{"formula": "Co", "sg": "Fm-3m", "case": "interstitial Ar, ferromagnetic, another low site, Ar takes a site of Co and pushes that atom out, Ar next to 13 Co, host Co displaced off the lattice sites, 0.08 Å from the nearest ideal Co site", "xc": "r²SCAN on rescaled RPBE geometries", "remark": "not checked against measurements; the small cell strains the interstitial, raising its energy; this functional tends to overestimate metals' moments", "ΔE above the RPBE lowest-energy site, where Ar has 4 Co neighbors, excluding ZPE [eV]": 0.66}